LDA run on intermetallic RhSn2 (I4/mcm), (110) in-plane biaxial strain of +3% finished: DOS within ~0.2 eV of EF = 0.419 states/eV per atom, strain energy = 21.68 meV atom⁻¹, average in-plane normal stress (+ tensile, − compressive) = 5.936 GPa
r²SCAN run on InS (Pnnm), -1.6% biaxial strain in the (001) plane finished: strain energy = 3.835 meV atom⁻¹, average in-plane normal stress (+ tensile, − compressive) = -1.569 GPa
PET-OMat-S (machine-learned potential) run on intermetallic TiRhPdCu (Pmmm) finished: shear modulus (VRH average) = 85.59 GPa, isotropic Young's modulus in the Voigt–Reuss–Hill (VRH) scheme = 222.2 GPa, Poisson's ratio (Hill) = 0.298, longitudinal wave velocity of the polycrystalline aggregate = 5.597 km s⁻¹, speed of sound (shear waves, polycrystal) = 3.003 km s⁻¹, θD from the mean sound velocity = 414.0 K
HSE run on palladium mercury fluoride (PdHgF6) (R-3), cell parameters taken from NiHgF6 finished: calculated energy gap = 3.78 eV
rVV10 run on Sn3Se2Te4 (P-3m1) finished: mass density = 6.211 g/cm3, average nearest-neighbor distance = 3.027 Å, a = 4.323 Å, lattice parameter c = 16.92 Å, average Sn-site bond length (6 nearest neighbors) = 3.035 Å
LDA run on Zr2SSe3 (Pm) finished: calculated lowest direct band-gap energy E_dir = 0.552 eV
r²SCAN run on A15 Nb3Rh finished: a = 5.148 Å, mass density = 9.292 g/cm3, average nearest-neighbor distance = 2.650 Å; vs expt.: a = 5.115 Å (A15, quenched from 1000 C, X-ray diffraction)
r²SCAN run on KRbLaAsSe4 (P2/m) (remark: doubtful) finished: mh* (harmonic average over directions) = 0.838 mₑ